Simulation summary

monoclinic Ge₃S₅Se (space group Cm) by r2SCAN+rVV10 (remark: doubtful) -> electron effective mass 0.34 m₀